First-principles data

* isolated Rh adatom at an Cu-alloyed B-type step edge on Rh(111) (Cu in alternate edge sites): r2SCAN+rVV10 (remark: this method missed its lab check on metal adatoms; the adatom is metastable, as it's lower once it enters or rearranges the surface; the slab's magnetism may be an artefact; the added element's arrangement is assumed) adsorption energy at the step's foot, from the free atom (negative if bound) -5.060 eV
* isolated Cu adatom at an Mg-alloyed B-type step edge on Cu(111) (Mg in alternate edge sites): PBEsol (remark: the same calculation in r2SCAN+rVV10 missed its lab check on metal adatoms; the adatom is metastable, as it's lower once it enters or rearranges the surface; the added element's arrangement is assumed) adsorption energy at the step's foot, from the free atom (negative if bound) -3.709 eV
* a single Ru adatom at a B step (with a triangular microfacet), with Ge in every third site of its edge, of Ru(0001): PBEsol (remark: the same calculation in r2SCAN+rVV10 missed its lab check on metal adatoms; the adatom is metastable, as it's lower once it enters or rearranges the surface; functionals disagree on its spin; the added element's arrangement is assumed) adsorption energy at the step's foot, from the free atom (negative if bound) -6.762 eV